formula  space group  theory  remark  ΔH_f [eV per atom]  observed
trigonal Pt2TaS3Se3  P3m1  rVV10  -  -0.55  -
orthorhombic ordered Sn0.6Si0.4  Imm2  PET-OMAD-S (machine-learned potential)  -  0.13  -
cubic SnCu4Pd  F-43m  MS1  -  -0.09  -
trigonal Rb2K2SeSO6  P3m1  r2SCAN+D3(BJ)  -  -1.78  -
tetragonal Mg3Sc2La  P4/mmm  HSE06  -  -0.07  -
InPOTeSe2  P1  HSE06  -  -0.64  -
monoclinic NiMg5O6  C2/m  HSE06  -  -2.59  -
rhombohedral SiP  R3m  PET-MAD-S 1.6 (machine-learned potential)  doubtful: it includes the strain energy of another functional's geometry  -0.17  SiP (Cmc21): formation enthalpy -62 kJ/mol (298 K, relative to white phosphorus)